Crystal, Theory, Remark, Optical constant n at 1550 nm
glassy Te42As23Ge22Se13, r2SCAN with HSE06's shift, a learned potential made the glass, 3.932
glassy Sb40Se39S21, r2SCAN with HSE06's shift, a learned potential made the glass, 3.144
glassy Se38As33Ge29, r2SCAN with HSE06's shift, a learned potential made the glass, 3.361
amorphous Ge44As8Se31Te17, r2SCAN with HSE06's shift, a learned potential made the glass, 3.894